Calculated properties

Q: What does r2SCAN+rVV10//rev-vdW-DF2 give for the reaction Ir(acac)3(g) + 9/2 N2H4(g) → Ir(s) + 9 HCN(g) + 6 CO(g) + 15 H2(g) (acac: acetylacetonate) (remark: this method missed its lab check, putting depositions too far uphill)?
A: The electronic reaction energy is 22.15 eV, the reaction free energy with each gas at 1 bar (200 °C) is 1.19 eV, the reaction free energy with each gas at 1 bar (300 °C) is -2.28 eV and the reaction free energy with each gas at 1 bar (400 °C) is -5.78 eV.

Q: What does optB88-vdW//rev-vdW-DF2 give for the reaction 3 AlH3(N(CH3)3)(g) + Ni(CH2CHCH2)2(g) → NiAl3(s) + 3 N(CH3)3(g) + 2 CH3CHCH2(g) + 7/2 H2(g) (remark: this method missed its lab check, putting depositions too far uphill)?
A: The electronic reaction energy is -2.71 eV, the reaction free energy with each gas at 1 bar (200 °C) is -5.45 eV, the reaction free energy with each gas at 1 bar (300 °C) is -6.02 eV and the reaction free energy with each gas at 1 bar (400 °C) is -6.59 eV.

Task: estimate the rev-vdW-DF2 result for the reaction 28 TiAl(s) + Ti(N(CH3)2)2Cl2(g) → 14 TiAl2(s) + TiCl2(s) + 2 Ti2N(s) + 6 TiH2(s) + 4 TiC(s) (remark: this method missed its lab check, putting depositions too far uphill).
Answer: electronic reaction energy -18.62 eV, reaction free energy with each gas at 1 bar (200 °C) -17.12 eV, reaction free energy with each gas at 1 bar (300 °C) -16.60 eV and reaction free energy with each gas at 1 bar (400 °C) -16.11 eV

Task: estimate the RPBE//rev-vdW-DF2 result for the reaction Rh(C2H4)2Cp(g) + 9 NH3(g) → Rh(s) + 9 HCN(g) + 31/2 H2(g) (remark: this method missed its lab check, putting depositions too far uphill).
Answer: electronic reaction energy 17.45 eV, reaction free energy with each gas at 1 bar (200 °C) 4.81 eV, reaction free energy with each gas at 1 bar (300 °C) 2.90 eV and reaction free energy with each gas at 1 bar (400 °C) 0.96 eV

Task: estimate the r2SCAN+rVV10//rev-vdW-DF2 result for the reaction Ni(dmap)2(g) + SiH3N(CH3)2(g) → NiSi(s) + 2 CH3N(CH3)CH2C(CH3)O(g) + CH3NCH2(g) + 3 H2(g) (dmap: 1-dimethylamino-2-propoxide) (remark: this method missed its lab check, putting depositions too far uphill).
Answer: electronic reaction energy 1.88 eV, reaction free energy with each gas at 1 bar (200 °C) -1.72 eV, reaction free energy with each gas at 1 bar (300 °C) -2.35 eV and reaction free energy with each gas at 1 bar (400 °C) -2.99 eV

Task: estimate the RPBE//rev-vdW-DF2 result for the reaction Ti(CH3)2Cp2(g) + 2/3 Si3H8(g) → TiSi2(s) + 12/5 CpH(g) + 52/15 H2(g) (remark: this method missed its lab check, putting depositions too far uphill).
Answer: electronic reaction energy 0.57 eV, reaction free energy with each gas at 1 bar (200 °C) -2.12 eV, reaction free energy with each gas at 1 bar (300 °C) -2.62 eV and reaction free energy with each gas at 1 bar (400 °C) -3.10 eV

Q: What does RPBE//rev-vdW-DF2 give for the reaction 3 Ir(acac)3(g) + 5/2 Si2H6(g) → Ir3Si5(s) + 9/2 CH3CHCH2(g) + 9 CH2CO(g) + 9/2 C2H4(g) + 9/2 CO2(g) + 15/2 H2(g) (acac: acetylacetonate) (remark: this method missed its lab check, putting depositions too far uphill)?
A: The electronic reaction energy is 3.45 eV, the reaction free energy with each gas at 1 bar (200 °C) is -16.62 eV, the reaction free energy with each gas at 1 bar (300 °C) is -20.35 eV and the reaction free energy with each gas at 1 bar (400 °C) is -24.06 eV.

Q: What does rev-vdW-DF2 give for the reaction 49/6 NiAl(s) + Ni(acac)2(g) → 11/6 Ni5Al3(s) + 4/3 Al2O3(s) + 13/2 C(s) + 7/2 CH4(g) (acac: acetylacetonate) (remark: this method missed its lab check, putting depositions too far uphill)?
A: The electronic reaction energy is -14.04 eV, the reaction free energy with each gas at 1 bar (200 °C) is -14.95 eV, the reaction free energy with each gas at 1 bar (300 °C) is -15.09 eV and the reaction free energy with each gas at 1 bar (400 °C) is -15.22 eV.

Task: estimate the r2SCAN+rVV10//rev-vdW-DF2 result for the reaction Ti(CH3CH(CH3)O)4(g) + Al(CH3CH(CH2)CH3)3(g) → TiAl(s) + 47/16 CH3C(CH2)CH3(g) + 15/4 CH3CH(CH3)OH(g) + 1/4 CH3CHCH2(g) + 1/4 CO(g) (remark: this method missed its lab check, putting depositions too far uphill).
Answer: electronic reaction energy 6.58 eV, reaction free energy with each gas at 1 bar (200 °C) 2.44 eV, reaction free energy with each gas at 1 bar (300 °C) 1.63 eV and reaction free energy with each gas at 1 bar (400 °C) 0.84 eV

Task: estimate the r2SCAN+rVV10//rev-vdW-DF2 result for the reaction 74/7 Ni2Si(s) + Ni(tmeda)Cl2(g) → 5/7 Ni31Si12(s) + 1/2 Si3N4(s) + 2 C(s) + 1/2 SiCl4(g) + 4 CH4(g) (tmeda: tetramethylethylenediamine) (remark: this method missed its lab check, putting depositions too far uphill).
Answer: electronic reaction energy -4.49 eV, reaction free energy with each gas at 1 bar (200 °C) -7.23 eV, reaction free energy with each gas at 1 bar (300 °C) -7.71 eV and reaction free energy with each gas at 1 bar (400 °C) -8.18 eV

Q: What does RPBE//rev-vdW-DF2 give for the reaction Mo(C6H6)(CO)3(g) + 3/4 CH3CH2OH(g) → Mo(s) + 5/4 C6H6(g) + 3/4 CH3CHO(g) + 3/2 CO2(g) (remark: this method missed its lab check, putting depositions too far uphill)?
A: The electronic reaction energy is -0.91 eV, the reaction free energy with each gas at 1 bar (200 °C) is -1.99 eV, the reaction free energy with each gas at 1 bar (300 °C) is -2.20 eV and the reaction free energy with each gas at 1 bar (400 °C) is -2.40 eV.

Task: estimate the r2SCAN+rVV10//rev-vdW-DF2 result for the reaction 1/2 [Cu(iPr-amd)]2(g) → Cu(s) + 4/3 CH3CCH(g) + C2H2(g) + 2 HCN(g) + 23/6 H2(g) (iPr-amd: N,N'-diisopropylacetamidinate) (remark: this method missed its lab check, putting depositions too far uphill).
Answer: electronic reaction energy 10.73 eV, reaction free energy with each gas at 1 bar (200 °C) 4.01 eV, reaction free energy with each gas at 1 bar (300 °C) 2.86 eV and reaction free energy with each gas at 1 bar (400 °C) 1.70 eV

Q: What does RPBE//rev-vdW-DF2 give for the reaction TaCl5(g) + 3/2 [AlCl3]2(g) + 7 H2(g) → Al3Ta(s) + 14 HCl(g) (remark: this method missed its lab check, putting depositions too far uphill)?
A: The electronic reaction energy is 12.54 eV, the reaction free energy with each gas at 1 bar (200 °C) is 9.37 eV, the reaction free energy with each gas at 1 bar (300 °C) is 8.71 eV and the reaction free energy with each gas at 1 bar (400 °C) is 8.07 eV.

Task: estimate the RPBE//rev-vdW-DF2 result for the reaction Ru(C2H5)Cp(CO)2(g) + 16 O3(g) → Ru(s) + 9 CO2(g) + 5 H2(g) + 16 O2(g) (remark: this method missed its lab check, putting depositions too far uphill).
Answer: electronic reaction energy -55.39 eV, reaction free energy with each gas at 1 bar (200 °C) -64.20 eV, reaction free energy with each gas at 1 bar (300 °C) -65.91 eV and reaction free energy with each gas at 1 bar (400 °C) -67.60 eV

Task: estimate the rev-vdW-DF2 result for the reaction Sc(Me-amd)3(g) + 3/2 [AlH(CH3)2]2(g) → Al3Sc(s) + 3 CH3CHNCH3(g) + 3/2 C2H4(g) + 3 HCN(g) + 3 H2(g) + 3 CH4(g) (Me-amd: N,N'-dimethylacetamidinate) (remark: this method missed its lab check, putting depositions too far uphill).
Answer: electronic reaction energy 8.60 eV, reaction free energy with each gas at 1 bar (200 °C) 0.97 eV, reaction free energy with each gas at 1 bar (300 °C) -0.45 eV and reaction free energy with each gas at 1 bar (400 °C) -1.85 eV

Task: estimate the rev-vdW-DF2 result for the reaction 23 Mo(s) + Mo(CH2CHCH2)4(g) → 12 Mo2C(s) + 10 H2(g) (remark: this method missed its lab check, putting depositions too far uphill).
Answer: electronic reaction energy -7.78 eV, reaction free energy with each gas at 1 bar (200 °C) -15.34 eV, reaction free energy with each gas at 1 bar (300 °C) -16.41 eV and reaction free energy with each gas at 1 bar (400 °C) -17.52 eV